| Formula | Space group | Method | Remark | Formation energy [eV/atom] |
|---|---|---|---|---|
| monoclinic La$_2$YFeRu$_2$Si$_6$ | C2 | PET-OMat-S (machine-learned potential) | - | -0.70 |
| trigonal HgZn$_5$S$_3$Te$_3$ | P3m1 | PET-OMAD-S (machine-learned potential) | - | -0.45 |
| cubic Gd$_6$Ga$_2$CO | Fm-3m | r2SCAN | - | -1.03 |
| monoclinic V$_{10}$InGa | C2/m | MACE-MPA-0 (machine-learned potential) | - | 0.00 |
| orthorhombic SrMn$_2$NAs | Cmcm | r2SCAN | - | -0.88 |
| trigonal Y$_3$C$_2$ | P-3m1 | MS-B86bl | - | -0.38 |
| monoclinic Ta$_2$W$_2$Mo | C2/m | r2SCAN | - | -0.09 |
| cubic CrFeCoPb | F-43m | HSE06 | doubtful: it includes the strain energy of another functional's geometry | 0.44 |
| tetragonal TaAgCo$_2$ | P4/mmm | HSE06 | doubtful: it includes the strain energy of another functional's geometry | 0.38 |
| W2NiSi | P4/mmm | rev-vdW-DF2 | doubtful: it includes the strain energy of another functional's geometry | 0.06 |
| tetragonal Au$_5$Pt$_3$ | P4/mmm | MACE-MPA-0 (machine-learned potential) | - | 0.05 |
| hexagonal FrInTe$_2$ | P6$_3$/mmc | MS1 | doubtful: it includes the strain energy of another functional's geometry | -0.59 |
| Ca2Sb | P4/nmm | HSE06 | - | -0.86 |
| monoclinic Sn$_3$As$_2$P | C2/m | rVV10 | - | -0.02 |
| tetragonal TiWAl | I4mm | RPA@r2SCAN | - | -0.10 |
| cubic Ba$_2$CrNbS$_6$ | Fm-3m | PBEsol | not the ground state | -1.38 |
| monoclinic TeSe | C2 | PBEsol | - | -0.02 |
| hexagonal Zr$_4$B$_2$TeSe | P-6m2 | HSE06 | - | -1.11 |
| rhombohedral SrPtPdZn | R3m | r2SCAN+SOC | doubtful: it includes the strain energy of another functional's geometry | -0.67 |
| orthorhombic Ta$_5$MoN$_6$ | Imm2 | r2SCAN | - | -1.21 |
| tetragonal Hg$_4$SnSe$_5$ | I4/mmm | MACE-MPA-0 (machine-learned potential) | - | -0.16 |
| BaScAgS2Te | Cmcm | vdW-DF | doubtful: it includes the strain energy of another functional's geometry | -1.49 |
| KrCl2 | P42/mnm | rVV10 | - | -0.08 |
| rhombohedral Pb$_2$CdSnS$_4$ | R-3m | PET-OMat-S (machine-learned potential) | - | -0.50 |